When Mg3TeS2 (Cmc21) is calculated with TPSS (remark: doubtful: it includes the strain energy of another functional's geometry), the mixing energy relative to MgTe and MgS in the P63mc structure is 17.15 meV per atom.